1. Zn2Ca3BaN2Sb2 (Pm): HSE06 energy of mixing ΔE_mix (reference states: Ca2ZnNSb and Ba2ZnNSb, both in space group P21/m) 9.815 meV per atom